Computed values

Calculations on Cs2NbI4Br2 (space group I4/mmm, #139) with r²SCAN+rVV10 yield a computed Eg of 0.47 eV.